According to ωB97X-D3(BJ), the gas-phase protolysis GeCl4 + H2O2 → GeCl3OOH + HCl has a Ge-Cl distance (reacting bond in the first reactant) of 2.11 Å, a Ge-Cl Mayer bond order (reacting bond in the first reactant) of 1.12, a Hirshfeld charge on the Ge in the first reactant of 0.42 e, a H-O distance (reacting bond in the second reactant) of 0.97 Å and a H-O Mayer bond order (reacting bond in the second reactant) of 0.98.